Simulation summary

LAK on r2SCAN geometries run on amorphous InGaZnO4 of low density (4.75 g/cm³), Zn atom (bonded to 4 O; 2.88 Å from the defect) at an O vacancy (charge +2; the missing O was bonded to 1 In, 1 Ga and 1 Zn; nearest metals In at 2.3 Å, Zn at 2.4 Å, Ga at 2.7 Å, Zn at 2.9 Å and Zn at 3.5 Å) (remark: such values missed their lab check; a learned potential made the glass; includes a lasting rearrangement of the glass; the sign means little, as η is near 1) finished: ⁶⁷Zn quadrupolar coupling constant C_Q = -23.7 MHz
HSE06 on r2SCAN geometries run on amorphous phase of In-Ga-Zn-O with 5:1:6 cation stoichiometry, Zn atom (bonded to 4 O; 3.70 Å from the defect) at an O vacancy holding one H (charge -1; as H on metal; the missing O was bonded to 1 In and 3 Zn; nearest metals Zn at 1.6 Å, Zn at 1.8 Å, In at 2.0 Å, Zn at 2.2 Å and Zn at 3.1 Å) (remark: such values missed their lab check; a learned potential made the glass; it may ionize in a larger cell; metals trap two of the electrons, and in HSE06 such forms are almost never as stable as charge +1; the sign means little, as η is near 1) finished: ⁶⁷Zn quadrupolar coupling constant C_Q = -18.9 MHz
HSE06 on r2SCAN geometries run on amorphous In-Ga-Zn oxide (In:Ga:Zn = 1:1:2), Zn atom (bonded to 4 O; 2.75 Å from the defect) at interstitial H (charge -1; as a hydroxyl; nearest metals Zn at 2.3 Å, Zn at 2.4 Å, In at 2.5 Å, Zn at 2.8 Å and Zn at 3.1 Å) (remark: such values missed their lab check; a learned potential made the glass; metals trap two of the electrons, and in HSE06 such forms are almost never as stable as charge +1) finished: ⁶⁷Zn quadrupolar coupling constant C_Q = 16.5 MHz
r2SCAN run on amorphous phase of In-Ga-Zn-O with 1:3:2 cation stoichiometry, Zn atom (bonded to 4 O; 2.97 Å from the defect) at interstitial H (charge -1; as a hydroxyl; nearest metals Ga at 2.4 Å, Zn at 2.6 Å, In at 2.9 Å, Zn at 3.0 Å and Zn at 3.0 Å) (remark: such values missed their lab check; a learned potential made the glass; metals trap two of the electrons, and in HSE06 such forms are almost never as stable as charge +1; includes a lasting rearrangement of the glass) finished: ⁶⁷Zn quadrupolar coupling constant C_Q = -31.8 MHz, electric field gradient asymmetry parameter = 0.14
LAK on r2SCAN geometries run on a-InZnO (In:Zn = 1:3), Zn atom (bonded to 4 O; 3.91 Å from the defect) at interstitial H (charge +1; as a hydroxyl; nearest metals Zn at 2.4 Å, Zn at 2.5 Å, Zn at 2.6 Å, In at 2.7 Å and Zn at 2.8 Å) (remark: such values missed their lab check; a learned potential made the glass; includes a lasting rearrangement of the glass) finished: ⁶⁷Zn quadrupolar coupling constant C_Q = 29.2 MHz
r2SCAN run on amorphous phase of In-Ga-Zn-O with 1:1:4 cation stoichiometry, Zn atom (bonded to 4 O at 1.92 to 2.03 Å), defect-free, quenched sample 2 (remark: such values missed their lab check; a learned potential made the glass) finished: ⁶⁷Zn quadrupolar coupling constant C_Q = -20.2 MHz, electric field gradient asymmetry parameter = 0.47
HSE06 on r2SCAN geometries run on a-InZnO (In:Zn = 1:5), Zn atom (bonded to 4 O; 3.19 Å from the defect) at an O vacancy (charge +2; the missing O was bonded to 4 Zn; nearest metals Zn at 2.0 Å, Zn at 2.4 Å, Zn at 2.4 Å, Zn at 2.5 Å and Zn at 3.2 Å) (remark: such values missed their lab check; a learned potential made the glass; includes a lasting rearrangement of the glass) finished: ⁶⁷Zn quadrupolar coupling constant C_Q = -16.1 MHz
HSE06 on r2SCAN geometries run on amorphous phase of In-Ga-Zn-O with 4:1:1 cation stoichiometry, Zn atom (bonded to 4 O; 3.74 Å from the defect) at an O vacancy (charge 0; the missing O was bonded to 1 In, 1 Ga and 2 Zn; nearest metals Ga at 1.6 Å, In at 1.7 Å, Zn at 2.4 Å, Zn at 2.5 Å and Zn at 3.5 Å) (remark: such values missed their lab check; a learned potential made the glass) finished: ⁶⁷Zn quadrupolar coupling constant C_Q = 29.0 MHz
LAK on r2SCAN geometries run on a-InZnO (In:Zn = 1:1), Zn atom (bonded to 4 O; 3.00 Å from the defect) at an O vacancy (charge +2; the missing O was bonded to 1 In and 3 Zn; nearest metals Zn at 2.3 Å, Zn at 2.3 Å, Zn at 2.5 Å, In at 2.5 Å and Zn at 3.0 Å) (remark: such values missed their lab check; a learned potential made the glass) finished: ⁶⁷Zn quadrupolar coupling constant C_Q = 20.9 MHz
LAK on r2SCAN geometries run on a-InZnO (In:Zn = 5:1), Zn atom (bonded to 4 O; to 5 O without the defect; 2.46 Å from the defect) at interstitial H (charge -1; as a hydroxyl; nearest metals Zn at 2.4 Å, Zn at 2.5 Å, In at 2.7 Å, In at 2.7 Å and In at 3.5 Å) (remark: such values missed their lab check; a learned potential made the glass; it may ionize in a larger cell; metals trap two of the electrons, and in HSE06 such forms are almost never as stable as charge +1; includes a lasting rearrangement of the glass) finished: ⁶⁷Zn quadrupolar coupling constant C_Q = 36.6 MHz
r2SCAN run on amorphous In-Ga-Zn oxide (In:Ga:Zn = 3:1:2), Zn atom (bonded to 4 O; 2.81 Å from the defect) at interstitial H (charge -1; as a hydroxyl; nearest metals Ga at 2.5 Å, In at 2.8 Å, Zn at 2.8 Å, Zn at 3.2 Å and Ga at 3.3 Å) (remark: such values missed their lab check; a learned potential made the glass; it may ionize in a larger cell; metals trap two of the electrons, and in HSE06 such forms are almost never as stable as charge +1; the sign means little, as η is near 1) finished: ⁶⁷Zn quadrupolar coupling constant C_Q = -23.3 MHz, electric field gradient asymmetry parameter = 0.91
LAK on r2SCAN geometries run on amorphous phase of In-Ga-Zn-O with 2:1:3 cation stoichiometry, Zn atom (bonded to 4 O; 3.58 Å from the defect) at interstitial H (charge +1; as a hydroxyl; nearest metals Ga at 2.4 Å, In at 2.6 Å, In at 2.7 Å, In at 2.8 Å and In at 3.1 Å) (remark: such values missed their lab check; a learned potential made the glass) finished: ⁶⁷Zn quadrupolar coupling constant C_Q = -32.1 MHz
HSE06 on r2SCAN geometries run on amorphous phase of In-Ga-Zn-O with 5:1:3 cation stoichiometry, Zn atom (bonded to 4 O at 1.94 to 2.01 Å), defect-free, quenched sample 4 (remark: such values missed their lab check; a learned potential made the glass) finished: ⁶⁷Zn quadrupolar coupling constant C_Q = 15.6 MHz
r2SCAN run on amorphous phase of In-Ga-Zn-O with 2:1:2 cation stoichiometry, Zn atom (bonded to 4 O at 1.90 to 2.33 Å), defect-free, quenched sample 4 (remark: such values missed their lab check; a learned potential made the glass) finished: ⁶⁷Zn quadrupolar coupling constant C_Q = 30.3 MHz, electric field gradient asymmetry parameter = 0.30
LAK on r2SCAN geometries run on amorphous phase of In-Ga-Zn-O with 2:1:1 cation stoichiometry, Zn atom (bonded to 3 O; to 4 O without the defect; 3.50 Å from the defect) at an O vacancy holding one H (charge -1; as H on metal; the missing O was bonded to 2 In and 1 Ga; nearest metals Ga at 1.5 Å, In at 1.7 Å, In at 2.3 Å, Ga at 3.8 Å and In at 3.9 Å) (remark: such values missed their lab check; a learned potential made the glass; metals trap two of the electrons, and in HSE06 such forms are almost never as stable as charge +1) finished: ⁶⁷Zn quadrupolar coupling constant C_Q = 49.1 MHz
HSE06 on r2SCAN geometries run on a-GaZnO (Ga:Zn = 1:5), Zn atom (bonded to 4 O; 2.71 Å from the defect) at an O vacancy holding one H (charge +1; as H on metal; the missing O was bonded to 4 Zn; nearest metals Zn at 1.8 Å, Zn at 1.9 Å, Zn at 1.9 Å, Zn at 2.7 Å and Ga at 3.8 Å) (remark: such values missed their lab check; a learned potential made the glass) finished: ⁶⁷Zn quadrupolar coupling constant C_Q = 35.1 MHz
LAK on r2SCAN geometries run on a-GaZnO (Ga:Zn = 1:2), Zn atom (bonded to 4 O at 1.87 to 2.05 Å), defect-free, quenched sample 1 (remark: such values missed their lab check; a learned potential made the glass) finished: ⁶⁷Zn quadrupolar coupling constant C_Q = -22.8 MHz